Simulation summary

Nickel replacing vanadium in vanadium(III) nitride (No. 187) (chemical-potential range limited by precipitation of the pure elements or by vacancies forming spontaneously, without other compounds as competing phases) was studied in PBEsol on r²SCAN geometries (remark: not checked against measurements), where its dissolution energy of Ni from bulk Ni (V-rich) equals 3.94 eV and its dissolution energy of Ni from bulk Ni (N-rich) equals 1.19 eV.
Within DD-PBE0 on r²SCAN geometries, an extra K atom in amorphous ZnSnO3 (charge +1, Fermi level at mid-gap, mean over cells' lowest sites) (remark: not checked against measurements; a learned potential made the glass) is found to have an E_sol (ref. free K atom) of -2.94 eV.
interstitial Pd in amorphous NbN (initially placed in the largest voids and relaxed, averaged over sites) was studied in r²SCAN (remark: not checked against measurements; a learned potential made the glass; the glass settled further at some sites), where its E_sol (ref. bulk Pd) equals 0.53 eV.
Rhodium replacing carbon in tantalum(IV) carbide (No. 225) was studied in RPBE on r²SCAN geometries (remark: not checked against measurements), where its solution energy of Rh relative to bulk Rh and diamond equals 3.99 eV.
Within r²SCAN+rVV10 on rescaled r²SCAN geometries, an iodine interstitial in titanium disilicide (No. 70) (most stable configuration, I on the site of a displaced Si atom, 5 Ti and 10 Si neighboring I, host Si left off lattice positions, relative to I2 gas) (remark: not checked against measurements; the small cell strains the interstitial, raising its energy) is found to have a heat of solution without zero-point correction of 4.61 eV and a ZPE-corrected solution energy (ZPE from r2SCAN) of 4.64 eV.
Copper replacing scandium in ScAl (No. 221) (chemical-potential range limited by precipitation of the pure elements or by vacancies forming spontaneously, without other compounds as competing phases) was studied in r²SCAN (remark: not checked against measurements; may not be converged with the cell's size), where its dissolution energy of Cu from bulk Cu (Sc-rich) equals 0.86 eV and its dissolution energy of Cu from bulk Cu (Al-rich) equals -0.12 eV.
The V_Ta–F complex in TiTaN2 (No. 141) (F next to 6 N and 2 Ta and 1 Ti, one Ti atom moved from its own site to a site of Ta, including the vacancy's formation, F taken from HF with release of H2, removed Ta referred to the pure element) was studied in PBEsol on rescaled r²SCAN geometries (remark: not checked against measurements; the real crystal is probably full of vacancies, unlike this ideal one), where its heat of solution without zero-point correction equals 3.50 eV and its ZPE-corrected solution energy (ZPE from r2SCAN) equals 3.46 eV.
Sn_i in a-SiOCN:H (11% H) (charge q = +2, EF − E_VBM = Eg/2, mean of the per-cell minimum-energy sites) was studied in HSE06 on r²SCAN geometries (remark: not checked against measurements; the glass is a bond-switching model), where its E_sol (ref. free Sn atom) equals 0.06 eV.
Within r²SCAN+rVV10 on rescaled r²SCAN geometries, the V_C–I complex in titanium(IV) carbide (No. 225) (I with 6 Ti and 12 C neighbors, incl. vacancy formation, μ_I from HI with H2 released, μ_C from pure C) (remark: not checked against measurements; the small cell strains the trapped impurity, raising its energy) is found to have a heat of solution without zero-point correction of 6.50 eV and a ZPE-corrected solution energy (ZPE from r2SCAN) of 6.54 eV.
Within optB86b-vdW on r²SCAN geometries, zirconium replacing silicon in tungsten silicide (No. 139) (chemical-potential range limited by precipitation of the pure elements or by vacancies forming spontaneously, without other compounds as competing phases) (remark: not checked against measurements; may not be converged with the cell's size) is found to have a dissolution energy of Zr from bulk Zr (W-rich) of 1.64 eV and a dissolution energy of Zr from bulk Zr (Si-rich) of 2.10 eV.
Within PBEsol on r²SCAN geometries, lithium replacing osmium in OsAl (No. 221) (remark: not checked against measurements) is found to have a solution energy of Li relative to bulk Li and bulk Os of 0.34 eV.
interstitial Hf in amorphous TaB2 (initially placed in the largest voids and relaxed, averaged over sites) was studied in PBEsol on r²SCAN geometries (remark: not checked against measurements; a learned potential made the glass; the glass settled further at some sites), where its E_sol (ref. bulk Hf) equals -0.66 eV.
Within r²SCAN, an extra Mn atom in amorphous HfSiO4 (charge +3, Fermi level at mid-gap, mean over cells' lowest sites) (remark: not checked against measurements; a learned potential made the glass) is found to have an E_sol (ref. bulk Mn) of 0.73 eV and an E_sol (ref. free Mn atom) of -2.49 eV.
A chromium interstitial in zirconium(III) nitride (No. 225) was studied in r²SCAN (remark: not checked against measurements), where its dissolution energy of Cr, referenced to bulk Cr equals 7.78 eV.
Chromium replacing zirconium in zirconium disilicide (No. 63) was studied in r²SCAN (remark: not checked against measurements; may not be converged with the cell's size), where its solution energy of Cr relative to bulk Cr and bulk Zr equals 2.90 eV.
One H2 molecule in vitreous Sc2O3 (at the minimum-energy site of one simulation cell, centre 2.01 Å from the closest atom of the guest-free glass, closest contact H···O = 1.98 Å) was studied in PBE0-D3(BJ) on r²SCAN+rVV10 geometries (remark: not checked against measurements; a learned potential made the glass; for the intact gas, which may also react with the glass), where its insertion energy (from the gas phase, negative when bound) equals 0.32 eV.